DFT results

Calculations on the (110) facet of cubic manganese iridium germanide (Mn2IrGe) in F-43m (6.2-Å-thick slab) with DFT (LDA) (remark: doubtful) yield a work function of 4.8 eV.
Calculations on the (100) facet of tetragonal RuAl2 intermetallic in I4/mmm (7.9-Å-thick slab) with DFT-PBEsol yield a work function of 4.4 eV.